1. HfSiC₂ in No. 186: GGA-PBEsol second-order elastic constant C13 126.4 GPa, second-order elastic constant C33 263.2 GPa, second-order elastic constant C44 29.05 GPa, Poisson's ratio from the Hill-averaged bulk and shear moduli 0.355, polycrystalline P-wave velocity 5.781 km/s, transverse acoustic velocity v_T in polycrystalline form 2.744 km/s
2. Ba3Lu4O9 in R32: GGA-PBEsol second-order elastic constant C13 59.86 GPa, second-order elastic constant C33 228.3 GPa, second-order elastic constant C44 43.84 GPa, Poisson's ratio from the Hill-averaged bulk and shear moduli 0.293, polycrystalline P-wave velocity 4.832 km/s, transverse acoustic velocity v_T in polycrystalline form 2.612 km/s
3. HfPd₂Au in No. 139: GGA-PBEsol second-order elastic constant C13 153.2 GPa, second-order elastic constant C33 285.0 GPa, second-order elastic constant C44 99.63 GPa, Poisson's ratio from the Hill-averaged bulk and shear moduli 0.319, polycrystalline P-wave velocity 4.484 km/s, transverse acoustic velocity v_T in polycrystalline form 2.310 km/s
4. KRb₂Cu₃P₂ in No. 166: GGA-PBEsol second-order elastic constant C13 21.14 GPa, second-order elastic constant C33 53.08 GPa, second-order elastic constant C44 11.45 GPa, Poisson's ratio from the Hill-averaged bulk and shear moduli 0.347, polycrystalline P-wave velocity 3.160 km/s, transverse acoustic velocity v_T in polycrystalline form 1.528 km/s
5. Zn₅Se₂Te₃ in No. 119: GGA-PBEsol second-order elastic constant C13 44.44 GPa, second-order elastic constant C33 75.13 GPa, second-order elastic constant C44 34.10 GPa, Poisson's ratio from the Hill-averaged bulk and shear moduli 0.300, polycrystalline P-wave velocity 3.990 km/s, transverse acoustic velocity v_T in polycrystalline form 2.131 km/s
6. KAsTe₂ in No. 160: GGA-PBEsol second-order elastic constant C13 20.07 GPa, second-order elastic constant C33 55.89 GPa, second-order elastic constant C44 17.81 GPa, Poisson's ratio from the Hill-averaged bulk and shear moduli 0.266, polycrystalline P-wave velocity 3.398 km/s, transverse acoustic velocity v_T in polycrystalline form 1.919 km/s
7. CsLuO₂ in No. 194: GGA-PBEsol second-order elastic constant C13 36.09 GPa, second-order elastic constant C33 172.1 GPa, second-order elastic constant C44 25.76 GPa, Poisson's ratio from the Hill-averaged bulk and shear moduli 0.277, polycrystalline P-wave velocity 4.371 km/s, transverse acoustic velocity v_T in polycrystalline form 2.427 km/s
8. Cd₂BiSbO₆ in No. 148: GGA-PBEsol second-order elastic constant C13 83.47 GPa, second-order elastic constant C33 121.9 GPa, second-order elastic constant C44 55.76 GPa, Poisson's ratio from the Hill-averaged bulk and shear moduli 0.309, polycrystalline P-wave velocity 5.005 km/s, transverse acoustic velocity v_T in polycrystalline form 2.632 km/s
9. Rh₃Cu in No. 123: GGA-PBEsol second-order elastic constant C13 199.8 GPa, second-order elastic constant C33 322.0 GPa, second-order elastic constant C44 166.4 GPa, unscreened plasma energy averaged over polarisation directions 6.528 eV, free-carrier plasma energy in the ab plane 6.917 eV, Drude plasma energy ħω_p along the c axis 5.670 eV
10. Sc₄Ga₃N₇ in No. 166: GGA-PBEsol second-order elastic constant C13 96.25 GPa, second-order elastic constant C33 456.4 GPa, second-order elastic constant C44 119.2 GPa, Poisson's ratio from the Hill-averaged bulk and shear moduli 0.238, polycrystalline P-wave velocity 8.485 km/s, transverse acoustic velocity v_T in polycrystalline form 4.975 km/s
11. Sr₄Sb₂O in No. 107: GGA-PBEsol second-order elastic constant C13 25.76 GPa, second-order elastic constant C33 55.87 GPa, second-order elastic constant C44 24.87 GPa, Poisson's ratio from the Hill-averaged bulk and shear moduli 0.234, polycrystalline P-wave velocity 4.015 km/s, transverse acoustic velocity v_T in polycrystalline form 2.367 km/s
12. Mg₂SnGeP₄ in No. 82: GGA-PBEsol second-order elastic constant C13 53.64 GPa, second-order elastic constant C33 80.14 GPa, second-order elastic constant C44 40.08 GPa, Poisson's ratio from the Hill-averaged bulk and shear moduli 0.310, polycrystalline P-wave velocity 5.607 km/s, transverse acoustic velocity v_T in polycrystalline form 2.943 km/s